Compound; Symmetry; System; lab value; Functional; Computed lowest direct band-gap energy E_dir [eV]
TeAsBr; P3m1; -; -; DFT (LDA); 0.821
RbInO2; R-3m; -1.5% [0001] uniaxial strain; -; DFT (LDA); 2.221
Hf2TiS3Se3; P3m1; -; -; r2SCAN0; 1.899
chalcopyrite ZnSnP2; I-42d; +3% uniaxial strain along [110], other dimensions held; unstrained ZnSnP2 (I-42d): band gap = 1.62 eV; HISS+SOC; 1.805